Compound & Space group & Method & Result \\
\hline
BaZrN$_{2}$ & P4/nmm & r2SCAN+rVV10 & ρ 5.89 g/cm^3; signed distance to the hull of all other phases (positive above) -135 meV/atom; cohesion energy 6.05 eV/atom \\
KCuHfSe$_{3}$ & P2$_{1}$/m & DFT-r2SCAN & ρ 5.75 g/cm^3; cohesion energy 4.42 eV/atom \\